Simulation summary

compound  case  theory  remark  result
Ge(111), with one H on each top Ge atom  reaction Ge-H* + AlMe3 → Ge-AlMe2* + CH4 (ligand exchange on a hydrogen-ended surface), 1.25 nm² cell  transition-state theory on r2SCAN+rVV10  not checked against measurements  log10 k (s⁻¹) for barrier crossing from the adsorbed state, 300 °C 4.6; log10 k (s⁻¹) for barrier crossing from the adsorbed state, 400 °C 5.7
otherwise unpassivated GaN(10-10) surface  reaction OH* + H* → O* + H2(g) (elimination from an adsorbed fragment; the group's H leaves with the other site's H, and its O atom bonds to that site) at two bonded surface atoms (Ga-OH and N-H), 1.32 nm² slab cell  transition-state theory on r2SCAN+rVV10  not checked against measurements  log k (base 10, s⁻¹), 700 °C -11.0; log k (base 10, s⁻¹), 900 °C -6.9; log k (base 10, s⁻¹), 1100 °C -4.1
amorphous SiO2 with 4.1 OH per nm²  reaction O-H* + O-VO(OiPr)2* → (O)2VO(OiPr)* + iPrOH (later ligand exchange; following O-H* + VO(OiPr)3 → O-VO(OiPr)2* + iPrOH; the grafted V is bonded to one O of the surface), 1.45 nm² cell  transition-state theory on ωB97M-V//r2SCAN+rVV10  r2SCAN+rVV10 missed its lab check on barriers; one patch of a glass that a learned potential made; the products lie above the transition state  log k (base 10, s⁻¹), 100 °C 2.6; log k (base 10, s⁻¹), 200 °C 4.6; log k (base 10, s⁻¹), 300 °C 5.9; log k (base 10, s⁻¹), 400 °C 6.8
clean GaSb(110) surface  reaction Ga(C2H5)3(g) → Ga(C2H5)2* + C2H5* (dissociative adsorption; Ga(C2H5)2 goes to the Sb atom and C2H5 to the Ga atom) at two bonded surface atoms (bare Ga and bare Sb), 1.58 nm² slab cell  transition-state theory on ωB97M-V//r2SCAN+rVV10  r2SCAN+rVV10 missed its lab check on barriers  log10 k (s⁻¹) for barrier crossing from the adsorbed state, 400 °C 9.5; log10 k (s⁻¹) for barrier crossing from the adsorbed state, 550 °C 9.9; log10 k (s⁻¹) for barrier crossing from the adsorbed state, 700 °C 10.3